Calculated properties

## rhombohedral YOF (R-3m), In on Y's site
HSE06 hybrid DFT results
remark: this charge state isn't settled
d_min(In–O), q = -2: 2.45 Å
In displacement from the ideal lattice site, charge state -2: 0.03 Å

## rutile TiO2 (P42/mnm), In on Ti's site
r2SCAN meta-GGA results
d_min(In–O), q = 0: 2.08 Å
In displacement from the ideal lattice site, charge state 0: 0.02 Å
d_min(In–O), q = -1: 2.09 Å
In displacement from the ideal lattice site, charge state -1: 0.01 Å

## cubic SrTiO3, In_Sr
DD-RSH-CAM results
d_min(In–O), q = +1: 2.24 Å
In displacement from the ideal lattice site, charge state +1: 0.49 Å
d_min(In–O), q = -1: 2.80 Å
In displacement from the ideal lattice site, charge state -1: 0.01 Å

## ferroelectric LiTaO3, In_Ta
HSE06 hybrid DFT results
d_min(In–O), q = -2: 2.08 Å
In displacement from the ideal lattice site, charge state -2: 0.01 Å